r²SCAN gives MoScC$_{2}$ (space group #166) a unscreened plasma energy of free electrons of 4.67 eV, a least unscreened plasma energy over polarisations of 4.37 eV, a lowest plasmon of 22.43 eV, a sunlight absorbed by an opaque piece of 51 %, a daylight through a 10 nm film of 25 % and a width of hyperbolic range of 0.00 eV.